Simulation summary

- orthorhombic Ag2Se3 (Immm): GGA-PBEsol DOS within ~0.2 eV of E_F 0.370 states/eV per atom
- orthorhombic Sn4Sc2Y (Immm): DFT-LDA DOS within ~0.2 eV of E_F 0.520 states/eV per atom
- La4RuAg3 (Pmm2): TM DOS within ~0.2 eV of E_F 0.852 states/eV per atom
- tetragonal In6Co (P4/mmm), +2% uniaxial strain along [100]: HISS DOS within ~0.2 eV of E_F 0.445 states/eV per atom, strain-induced change in total energy 1.997 meV per atom, uniaxial stress (tension positive) 1.404 GPa